We ran PBEsol on rescaled r2SCAN geometries on phosphorus trapped by the silicon vacancy in zirconium disilicide (Cmcm, no. 63) (lowest-energy Si site) (remark: not checked against measurements) and found that its base-10 logarithm of the number of vacancies per host atom needed to bind half of the phosphorus atoms at 100 °C is -56.6, its base-10 logarithm of the number of vacancies per host atom needed to bind half of the phosphorus atoms at 400 °C is -31.3 and its base-10 logarithm of the number of vacancies per host atom needed to bind half of the phosphorus atoms at 800 °C is -19.6. When phosphorus trapped by the rhodium vacancy in rhodium aluminide (Pm-3m, no. 221) is calculated with r2SCAN+rVV10 on rescaled r2SCAN geometries (remark: not checked against measurements; the small cell strains the interstitial, raising its energy), the base-10 logarithm of the number of vacancies per host atom needed to bind half of the phosphorus atoms at 100 °C is -57.0, the base-10 logarithm of the number of vacancies per host atom needed to bind half of the phosphorus atoms at 400 °C is -31.7 and the base-10 logarithm of the number of vacancies per host atom needed to bind half of the phosphorus atoms at 800 °C is -20.0. When phosphorus trapped by the molybdenum vacancy in trimolybdenum silicide (Pm-3n, no. 223) is calculated with RPBE on rescaled r2SCAN geometries (remark: not checked against measurements), the base-10 logarithm of the number of vacancies per host atom needed to bind half of the phosphorus atoms at 100 °C is -79.9, the base-10 logarithm of the number of vacancies per host atom needed to bind half of the phosphorus atoms at 400 °C is -44.5 and the base-10 logarithm of the number of vacancies per host atom needed to bind half of the phosphorus atoms at 800 °C is -28.1.